Simulation summary

bare Ru(0001), band of the skeletal bend at N bonded to two C and two Ru (mixed with the rock of CH3 bonded to N; symmetric Ru-N stretch of N bonded to two C and two Ru; the highest in wavenumber of 3 such; one mode per cell) at the reacting site before the step NMe2* + H* → HNMe2 (earlier: HNMe2 dissociates at a bond to H), 1.0 nm² cell by r²SCAN+rVV10 (remark: such values missed their lab check in r2SCAN+rVV10) → harmonic normal-mode frequency 517 1/cm, harmonic wavenumber after deuteration (H → D) 442 1/cm